compound	space group	system	theory	remark	E<sub>form</sub> [eV]
C15 HfW<sub>2</sub>	Fd-3m	neutral W vacancy, W-rich limit, 24-atom supercell	PBE	-	4.03
ScCd<sub>3</sub>	P6<sub>3</sub>/mmc	neutral Cd vacancy, Cd-rich limit, 24-atom supercell	r2SCAN	-	1.22
In<sub>3</sub>Al<sub>2</sub>P<sub>5</sub>	Cm	neutral Al vacancy (site 1 of 2), 30 atoms per supercell, pure elements as reference	PBE	-	4.74
Ba2ZrNbO6	P4/mmm	neutral Ba vacancy, 30-atom cell, from the pure elements	PW91	doubtful: it includes the strain energy of another functional's geometry	3.00